Computed values

Au6Cu5 intermetallic (Immm), (001) face, thickness t = 17.8 Å by r²SCAN -> density of states within about 0.2 eV of the Fermi level 0.279 states/eV per atom
Na3Bi (P-3c1) by r²SCAN+D4 -> volume 30.5 Å³/atom
Mg4YAg (Pmma), Zn substituting for Mg (next to 2 Ag, 8 Mg and 2 Y), 1 in 16 by r²SCAN -> density of states within about 0.4 eV of the Fermi level 0.447 states/eV per atom
Ta3Cr8Ga (P3m1), Mo substituting for Cr (site 2 of 4), 1 in 24 by optB88-vdW -> density of states within about 0.4 eV of the Fermi level 0.876 states/eV per atom
Ba2IrAgN (barium iridium silver nitride) (P4/mmm), C_N defect, sublattice concentration 1/6 by HSE -> substitution energy 1.25 eV
Ca3Sn intermetallic (P63/mmc) by PET-MAD-S 1.6 (machine-learned potential) (remark: without LO-TO splitting) -> top optical phonon 218 cm-1
La4LuScO9 (lanthanum lutetium scandium oxide) (Cm), N_O defect (site 1 of 9), sublattice concentration 1/18 by HSE -> calculated widest gap near the Fermi level 2.501 eV, calculated gap between filled and empty levels 2.501 eV, net spin moment of the cell 1 μB, largest spin moment on one atom 0.788 μB
gadolinium pyrogermanate (C2/m), N_O defect (site 3 of 3), sublattice concentration 1/21 by HSE (remark: doubtful) -> calculated widest gap near the Fermi level 3.110 eV
LuPb2 intermetallic (I4/mmm), (101) face, thickness t = 10.9 Å by MS-B86bl (remark: doubtful) -> density of states within about 0.2 eV of the Fermi level 0.826 states/eV per atom
Li3AcBi2 (P-3m1) by HSE -> volume 25.7 Å³/atom
Ba4SbBiO (I4mm), Te_Sb defect, sublattice concentration 1/5 by r²SCAN+D4 (remark: doubtful: it includes the strain energy of another functional's geometry) -> substitution energy -0.55 eV
AuAgTe4 (P2/c), neutral Te vacancy (4-fold site), 24-atom cell, from the pure elements by PBEsol+D3(BJ) (remark: doubtful: it includes the strain energy of another functional's geometry) -> defect formation energy 1.74 eV
Pt3Al intermetallic (I4/mcm), Cu_Al defect, sublattice concentration 1/8 by DFT-LDA (remark: doubtful: it includes the strain energy of another functional's geometry) -> substitution energy 2.90 eV
MoRh2Co intermetallic (I4/mmm) by GGA-PBEsol -> energy of formation -0.13 eV/atom
ordered Hf0.5Zr0.5SnS4 (P2/m), Cu_i× defect, 24 atoms per supercell, pure elements as reference by PET-OMat-S+D3(BJ) (machine-learned potential) -> defect formation energy -0.38 eV
AgZn2GaSe4 (silver zinc gallium selenide) (Pm), Sn_Ga defect, sublattice concentration 1/4 by MS1 (remark: doubtful: it includes the strain energy of another functional's geometry) -> substitution energy 1.09 eV
Ta2AgAl3 intermetallic (P63/mmc), Al_Ag× defect, supercell size: 36 atoms by r²SCAN -> mean outward shift of the defect site's first shell of neighbours 0.033 Å, largest shift of a host atom 0.067 Å
LiSrCuF6 (lithium strontium copper fluoride) (P312) by DD-RSH-CAM (remark: doubtful) -> calculated widest gap near the Fermi level 9.537 eV
MnCo2Ga3 (P4/mmm), neutral Co vacancy, 24-atom cell by r²SCAN (remark: doubtful) -> density of states within about 0.4 eV of the Fermi level 0.485 states/eV per atom, spin polarisation near the Fermi level -7.24 %, net spin moment of the cell 10.52 μB, largest spin moment on one atom 3.388 μB
Ag6GeSO8 (I41/amd) by GGA-PBEsol -> energy of formation -0.75 eV/atom
HfSnS2Te2 (P3m1), Bi_Te defect (site 4 of 4), sublattice concentration 1/12 by r²SCAN+D3(BJ) -> density of states within about 0.4 eV of the Fermi level 0.308 states/eV per atom
Ca3RhFeO6 (calcium rhodium iron oxide) (R-3c), V_O× defect, supercell size: 44 atoms by PBEsol0 -> calculated widest gap near the Fermi level 2.847 eV, calculated gap between filled and empty levels 2.847 eV, net spin moment of the cell 20 μB, largest spin moment on one atom 4.076 μB
Pd3In intermetallic (Pm-3m), Bi_Pd defect, sublattice concentration 1/24 by r²SCAN -> density of states within about 0.4 eV of the Fermi level 0.436 states/eV per atom
CsI2Br (Pnma), (001) surface, 4.8 Å film by HSEsol -> ionization energy 6.80 eV
VHfNbC3 (vanadium hafnium niobium carbide) (P3m1), (11-20) face, thickness t = 7.8 Å by MACE-MPA-0 (machine-learned potential) -> surface energy 2.50 J/m2
Sc2Mn2Ga2C (scandium manganese gallium carbide) (C2/m), (010) face, thickness t = 4.9 Å by r²SCAN -> mean distance to the nearest neighbour 2.169 Å, distance between the film's outermost nuclei 3.974 Å, shortest distance between two atoms 1.853 Å
MoIr3 (P63/mmc), Rh substituting for Mo, 1 in 6 by HSE -> substitution energy 1.91 eV
Hf3Sn5B4N4 (Cm) by r²SCAN (remark: doubtful: it includes the strain energy of another functional's geometry) -> energy of mixing from Hf2BN and Sn2BN in the Cmcm structure 29.41 meV/atom
HgZn2Te3 (mercury zinc telluride) (Cc), (010) face, thickness t = 6.6 Å by r²SCAN -> electron affinity 3.67 eV
In2BiSb (indium bismuth antimonide) (P4mm) by OFR2 -> density of states within about 0.4 eV of the Fermi level 0.336 states/eV per atom, energy of mixing from InBi and InSb in the P4/nmm structure 0.615 meV/atom
CaAuAs (calcium gold arsenide) (P63mc), (11-20) face, thickness t = 8.8 Å by DFT-LDA -> calculated smallest direct gap 0.490 eV
Ti3VC2N2 (P4/mmm), W substituting for V, 1 in 4 by HSE -> substitution energy 1.36 eV